* Tl2Pd3S4 (space group Fmmm): HSE06 with spin-orbit coupling theoretical band gap Eg 1.12 eV
* orthorhombic Pb8ZrTi7O32 (space group Fmm2, No. 42): HSE06 theoretical band gap Eg 2.62 eV
* PrRhI (space group P4/nmm): HSE06 (remark: 4f levels left out) theoretical band gap Eg 0.00 eV
* rhombohedral Ag2HfTeO6 (space group R3, No. 146): DD-RSH-CAM with spin-orbit coupling theoretical band gap Eg 3.69 eV